Simulation summary

| compound | space group | functional | result |
|---|---|---|---|
| RaSe3 | #113 | r²SCAN+rVV10 | in-plane electron effective mass m*ab 0.47 m0; effective electron mass in the c direction 0.72 m0 |
| TeOF2 | #29 | r²SCAN+rVV10 | effective electron mass in the c direction 0.47 m0; a-axis electron effective mass 0.54 m0; effective mass of electrons along the crystallographic b axis 3.6 m0 |
| Co(H2PO2)Cl·H2O | #61 | r²SCAN+U+rVV10 | a-axis electron effective mass 29 m0 |
| Tl3Er2ScTe6 | #12 | r²SCAN+rVV10 | a-axis electron effective mass 0.45 m0; effective mass of electrons along the crystallographic b axis 0.54 m0; me* (⊥ ab) 12 m0 |
| CaSb2F8 | C2/m | r²SCAN+rVV10 | electron effective mass along a direction 6° from the reciprocal axis c* 0.47 m0; effective mass of electrons along the crystallographic b axis 1.3 m0; conduction-band effective mass at 6° from the a axis 1.3 m0 |
| Li6TeO6 | #148 | r²SCAN | in-plane electron effective mass m*ab 0.64 m0; effective electron mass in the c direction 0.57 m0 |
| Sr6Au(CN2)2N3 | #18 | r²SCAN | effective electron mass in the c direction 0.31 m0; a-axis electron effective mass 1.2 m0; effective mass of electrons along the crystallographic b axis 9.1 m0 |
| RbBiCr4O14 | P21/c | r²SCAN | effective mass of electrons along the crystallographic b axis 6.3 m0; effective electron mass in the c direction 18 m0 |
| MgZnV4O10 | #38 | r²SCAN+U | effective mass of electrons along the crystallographic b axis 2.3 m0; effective electron mass in the c direction 26 m0 |
| (NH4)2S5 | P21/c | r²SCAN+rVV10 | electron effective mass along a direction 14° from the reciprocal axis c* 1.2 m0; conduction-band effective mass at 14° from the a axis 1.9 m0; effective mass of electrons along the crystallographic b axis 2.0 m0 |
| Cs2RhBr2F4 | I4/mmm | r²SCAN+rVV10 | effective electron mass in the c direction 42 m0 |
| C14H13IN2PdS | #2 | r²SCAN+rVV10 | conduction-band effective mass at 7° from the a axis 7.5 m0; electron effective mass at 16° from the c axis 29 m0 |
| SrTiSi3O9 | P-6c2 | r²SCAN | in-plane electron effective mass m*ab 38 m0; effective electron mass in the c direction 2.1 m0 |
| rhombohedral perovskite CsGeI3 | - | r²SCAN+rVV10 | in-plane electron effective mass m*ab 0.39 m0; effective electron mass in the c direction 0.15 m0 |
| C20H14F4O4 | #2 | r²SCAN+rVV10 | conduction-band effective mass at 4° from the a axis 3.5 m0; me* at 5° from b 23 m0 |
| C4H12N2O10Se2V2 | #14 | r²SCAN+rVV10 | effective mass of electrons along the crystallographic b axis 7.0 m0; effective electron mass in the c direction 16 m0 |
| LuCuSeS | #156 | r²SCAN | in-plane electron effective mass m*ab 0.53 m0; effective electron mass in the c direction 13 m0 |
| Cs2RbMgF5 | #71 | r²SCAN | effective mass of electrons along the crystallographic b axis 0.47 m0; a-axis electron effective mass 0.51 m0; effective electron mass in the c direction 0.85 m0 |
| Ba2NiN2 | #139 | r²SCAN | in-plane electron effective mass m*ab 0.44 m0; effective electron mass in the c direction 0.82 m0 |
| CeOI2 | R3m | r²SCAN+rVV10 | in-plane electron effective mass m*ab 48 m0; effective electron mass in the c direction 44 m0 |
| Li2In2TeSe3 | C2 | r²SCAN+rVV10 | electron effective mass along an axis tilted 11 degrees from [10−1] 0.24 m0; effective mass of electrons along the crystallographic b axis 0.25 m0; electron effective mass along a direction 30° from the reciprocal axis c* 0.28 m0 |
| PtAuTeO6 | C2/c | r²SCAN | electron effective mass along an axis tilted 12 degrees from [101] 1.0 m0; electron effective mass along an axis tilted 22 degrees from [10−1] 2.0 m0; effective mass of electrons along the crystallographic b axis 4.0 m0 |
| C12H14O16Zn3 | #2 | r²SCAN+rVV10 | electron effective mass along an axis tilted 8 degrees from [1−1−1] 4.2 m0; electron effective mass along an axis tilted 24 degrees from [11−1] 6.6 m0; conduction-band effective mass at 17° from the a axis 12 m0 |
| Na3CrNp2N6 | #12 | r²SCAN | conduction-band effective mass at 3° from the a axis 3.2 m0; effective mass of electrons along the crystallographic b axis 3.7 m0; electron effective mass along a direction 3° from the reciprocal axis c* 16 m0 |
| NaYMnBr6 | #163 | r²SCAN+U+rVV10 | in-plane electron effective mass m*ab 1.6 m0 |
| LiZnVF6 | #150 | r²SCAN+U | effective electron mass in the c direction 42 m0 |
| TlCaBiI6 | P312 | r²SCAN+rVV10 | in-plane electron effective mass m*ab 0.94 m0; effective electron mass in the c direction 0.47 m0 |
| SrZrO3 | C2/m | r²SCAN | conduction-band effective mass at 5° from the a axis 0.43 m0; effective mass of electrons along the crystallographic b axis 0.61 m0; electron effective mass along a direction 5° from the reciprocal axis c* 0.62 m0 |
| Rb3ErTm2Te6 | C2/m | r²SCAN+rVV10 | a-axis electron effective mass 0.40 m0; effective mass of electrons along the crystallographic b axis 0.40 m0; me* (⊥ ab) 0.71 m0 |
| Rb3TbHo2Se6 | #12 | r²SCAN+rVV10 | effective mass of electrons along the crystallographic b axis 0.45 m0; a-axis electron effective mass 0.45 m0; me* (⊥ ab) 0.67 m0 |
| C4H12N14O2 | P21/c | r²SCAN+rVV10 | conduction-band effective mass at 3° from the a axis 8.6 m0; electron effective mass along a direction 3° from the reciprocal axis c* 46 m0 |
| C8H8CuN4NaO2Se4 | #14 | r²SCAN+rVV10 | effective mass of electrons along the crystallographic b axis 9.8 m0; electron effective mass along an axis tilted 34 degrees from [101] 12 m0; electron effective mass along an axis tilted 20 degrees from [10−1] 36 m0 |